DFT results

Within r2SCAN, Ge7Si9 (space group Pm) is found to have a hole effective mass along b of 0.15 m_e, an a-axis hole effective mass of 0.30 m_e and a hole effective mass along [001] of 0.98 m_e.